1. sodium lithium telluride Na3Li5Te4 in P-43m, no. 215: PBEsol bulk modulus K 24 GPa
2. Mg4LaAg intermetallic in P4/mmm, no. 123: r2SCAN min. optical phonon freq. at Γ (imag. as negative) 63.91 1/cm
3. Sr2CuIn3 in Cm: r2SCAN+SOC formation energy -0.46 eV per atom
4. yttrium osmium aluminum boride YOs2Al2B in P4/mmm, no. 123: PBEsol average volume per atom 15.7 A^3/atom
5. nickel indium arsenide NiInAs in P4/nmm, no. 129: PBEsol ρλ figure of merit for c-axis transport 12.13 10⁻¹⁶ Ω m²
6. Ti3Mo2Al intermetallic in P4/mmm, no. 123: LDA density of states N(E) averaged over approximately EF ± 0.2 eV 0.983 states/eV per atom
7. cobalt tin germanide Co2SnGe2 in P-3m1, no. 164: HSE12s+SOC average volume per atom 14.9 A^3/atom
8. cadmium mercury zinc telluride CdHgZnTe3 in Cm, no. 8: PET-OMat-S (machine-learned potential) bulk modulus K 36 GPa
9. calcium gold copper silicide CaAuCuSi2 in I-4m2, no. 119: SCAN density of states N(E) averaged over approximately EF ± 0.2 eV 0.275 states/eV per atom
10. MgNi2Zn3 intermetallic in P6/mmm, no. 191, same cell size and shape as MgPd2Zn3: rev-vdW-DF2 density of states N(E) averaged over approximately EF ± 0.2 eV 0.462 states/eV per atom, largest single-site spin moment (m_max) 0.000 Bohr magnetons
11. Sc4AlN5 in I4/m: PET-OMAD-S (machine-learned potential) (remark: without LO-TO splitting) highest optical phonon frequency at Γ 603 1/cm
12. C6NbSi4Ti in Pmm2, no. 25: PBEsol density of states N(E) averaged over approximately EF ± 0.4 eV 0.213 states/eV per atom, Hill shear modulus 83.34 GPa, VRH Young's modulus 220.4 GPa, Poisson's ratio νH in the Hill approximation 0.322, longitudinal sound velocity vl (polycrystalline) 8.945 km s⁻¹, shear sound speed (polycrystalline) 4.583 km s⁻¹
13. HHfIO in R-3m, no. 166: MACE-MPA-0+D3(BJ) (machine-learned potential) C44 10.20 GPa, Poisson's ratio νH in the Hill approximation 0.270
14. InSn intermetallic in I41/amd, no. 141: SOGGA calculated band gap 0.00 eV [expt.: InSn (phase not stated): band gap 0 eV (a metal, no gap)]
15. MoRuNi2 intermetallic in I4/mmm, no. 139: HISS calculated band gap 0.00 eV
16. CdIn4P4Se in R3m, no. 160: PET-OMAD-S (machine-learned potential) (remark: without LO-TO splitting) highest optical phonon frequency at Γ 323 1/cm
17. BeCdS2Se3TeZn4 in P1, no. 1: LDA (remark: doubtful: it includes the strain energy of another functional's geometry) formation energy -0.65 eV per atom
18. AgSScSe in Cm, no. 8: optPBE-vdW average electron effective mass 0.54 m0
19. Br2Ca2O2Zn in C2/m, no. 12: r2SCAN static dielectric constant 13.7
20. Al5AsSb4 in R3m, no. 160, under +1.5% shear between [0001] and [11-20]: HSE06 calculated minimum direct band gap 1.103 eV, E(ε) − E(0) 0.601 meV/atom, stress in shear 0.458 GPa
21. Al3ScO6 in R-3: LDA average volume per atom 9.5 A^3/atom
22. cadmium magnesium sulfide Cd2MgS3 in P63mc, no. 186: PET-OMat-S (machine-learned potential) formation energy -0.90 eV per atom
23. Zr2ZnAl intermetallic in Cmmm, no. 65: HSE06 (remark: doubtful: it includes the strain energy of another functional's geometry) formation energy -0.37 eV per atom
24. potassium silver oxide KAgO2 in C2/c, no. 15: r2SCAN highest zone-center phonon frequency of the computed cell 595.8 1/cm
25. wurtzite SiGe in P63mc, -1.2% biaxial strain in the (0001) plane: MS1 calculated band gap 0.96 eV [expt.: Si0.5Ge0.5 (alloy, amorphous): optical gap 1.45 eV (film, hydrogenated a-Si,Ge:H, about 50 at.% Ge, glow discharge, Tauc plot)]
26. magnesium cadmium zinc oxide MgCd2Zn4O7 in Cm, no. 8, biaxial ε∥ = +0.5%, (001) plane: HSE06 distance from O to its farthest first-shell neighbor 2.324 Å, relative change in the (001) interplanar spacing -0.547 %
27. indium aluminum selenide InAlSe2 in C2/m, no. 12, same cell size and shape as InAlS2: TPSS density of states N(E) averaged over approximately EF ± 0.2 eV 0.057 states/eV per atom
28. mercury zinc cadmium telluride HgZnCd2Te4 in Pmm2, no. 25: PBEsol average volume per atom 32.6 A^3/atom
29. IrCu2Al4 intermetallic in Cmmm, no. 65: sX-LDA density of states N(E) averaged over approximately EF ± 0.2 eV 0.211 states/eV per atom
30. lithium copper scandium selenide LiCuSc2Se4 in I-42m, no. 121: r2SCAN0 calculated minimum direct band gap 3.508 eV
31. B2Nb4SnTe in P-6m2, no. 187, -1.2% [11-20] uniaxial strain: MACE-MPA-0 (machine-learned potential) (remark: without LO-TO splitting) highest optical phonon frequency at Γ 478 1/cm
32. MgZn4SeTe4 in Imm2, -2.4% uniaxial strain along [001]: LDA calculated minimum direct band gap 1.312 eV